Calculated properties

Hf2CrPt9 (P4/mmm) was studied in r2SCAN, where its volume dependence of the magnetic moment, ∂ln m/∂ln V equals 0.54 and its bulk modulus equals 241 GPa.
Within r2SCAN, PtIrFeNb (I-4m2, #119) is found to have a volume dependence of the magnetic moment, ∂ln m/∂ln V of 0.78 and a bulk modulus of 251 GPa.